* Cs2CoCl4F2 (I4/mmm, No. 139): DFT-r2SCAN (remark: doubtful: the run may have ended in a false, metastable or unconverged electronic or spin state) magnetization M 0.34 Bohr magnetons per atom
* Pd3CoAg2 (P4/mmm, No. 123): DFT (LDA) magnetization M 0.42 Bohr magnetons per atom
* AgMnInTe3 (P1, No. 1), +3% (100) biaxial strain: LDA+U magnetization M 0.00 Bohr magnetons per atom
* Nb2VAu (Ama2, No. 40): DFT-HSE06 magnetization M 0.36 Bohr magnetons per atom
* B2 TiCo (Pm-3m): r²SCAN+rVV10 magnetization M 0.43 Bohr magnetons per atom
* Mn2CrSn (F-43m, No. 216): HSE03 magnetization M 3.28 Bohr magnetons per atom
* SrCuO6I (P312, No. 149), +0.75% [1-100] uniaxial strain: DFT-r2SCAN (remark: doubtful: two programs disagree under PBEsol) magnetization M 0.22 Bohr magnetons per atom
* Co2GaGe (Fm-3m), +4.5% biaxial strain in the (001) plane: rev-vdW-DF2 magnetization M 0.26 Bohr magnetons per atom
* CaMn2Sb2 (P21/m, No. 11): optB86b-vdW magnetization M 0.93 Bohr magnetons per atom
* MnAl (Pm-3m), +1% biaxial strain in the (111) plane: DFT-PBEsol magnetization M 0.93 Bohr magnetons per atom
* ScFeCo2C (P4/mmm): DFT-HSE06 magnetization M 1.07 Bohr magnetons per atom
* CaVZnF6 (P312, No. 149), +3.6% (0001) biaxial strain: DFT-HSE06 magnetization M 0.33 Bohr magnetons per atom